First-principles data

crystal  case  theory  remark  binding energy E_b of the germanium 3d5/2 level with respect to the vacuum level of the surface without adsorbates (calibrated to one measured line) [eV]  Ge 3d5/2 CLS relative to the substrate component [eV]
bare Si0.5Ge0.5(100), with buckled dimers (p(2×2))  surface Ge atom (bonded to 2 Ge and Si, and to C of the adsorbate; 0.4 Å below the adsorbate-free surface's top heavy atom) beside reacted InMe3 (split into CH3In (on Ge and Si), CH3 (on Ge) and CH3 (on Si)), coverage 0.82 per nm²  HSE06 ΔSCF on r2SCAN+rVV10 geometries  its lab check passed, but had no case like this; one random arrangement of the alloy; a 3p hole stands in for the 3d one; other products may be lower  34.18  0.25
p(2×2) asymmetric-dimer reconstruction of clean Ge(100)  surface Ge atom (bonded to 3 Ge, and to C of the adsorbate; 0.3 Å below the adsorbate-free surface's top heavy atom; Ge-Ge 2.50 to 2.63 Å, Ge-adsorbate C 1.98 Å) beside the adsorbed product of the step ZnEt* → Zn* + Et* (earlier: ZnEt2 dissociates at its bond to Et), adsorbate coverage of 0.78 per nm²  PBEsol ΔSCF on r2SCAN+rVV10 geometries  its lab check passed, but had no case like this; a 3p hole stands in for the 3d one; the product may have lower forms  33.89  0.07